Compound	Symmetry	Method	Result
K2NiVSe4	#70	r2SCAN+rVV10	effective mass of electrons 8.10 mₑ
CaPdAsO6	#149	r²SCAN	average volume per atom 12.1 Å³ per atom
U2Co2Sn	#127	r²SCAN	real relative permittivity (n² − k²) at 633 nm 1.6; Im(ε) at 633 nm 28
LaPdCuSi2	#119	r²SCAN	shear modulus 65.1 GPa; Young's modulus 166 GPa; Poisson coefficient 0.27; mass per unit volume 6.84 g/cc; bulk modulus under hydrostatic loading 121 GPa; universal anisotropy 0.17
KBeSbSe3	#11	r2SCAN+rVV10 shifted to the HSE06 gap	refractive index at 589 nm in a direction 14° from the a axis 2.55; refractive index at 27° from [001] at a wavelength of 589 nm 3.33; refractive index n_b at 589 nm 3.37
Ag5AuF4	#8	r²SCAN	electron m* at 15° relative to the c axis 0.27 mₑ; electron effective mass at 15° from the normal to the bc plane 0.83 mₑ; electron effective mass along the b axis 6.9 mₑ
K3NaCu2F9	#164	r²SCAN	density-of-states mass of conduction electrons 13 mₑ; conduction-band effective DOS at room temperature 1.2e+21 per cm³; CB1–CB2 separation within the CBM spin channel 0.00 eV; valence-band hole effective mass 19 mₑ; DOS effective mass m*_DOS (holes) 12 mₑ; 300 K effective density of valence-band states N_V 1.1e+21 per cm³
SrCaMg30O32	P4/mmm	r²SCAN	density-of-states mass of conduction electrons 0.36 mₑ; conduction-band effective DOS at room temperature 5.5e+18 per cm³; CB1–CB2 separation 2.24 eV; valence-band hole effective mass 2.7 mₑ; DOS effective mass m*_DOS (holes) 4.7 mₑ; 300 K effective density of valence-band states N_V 2.5e+20 per cm³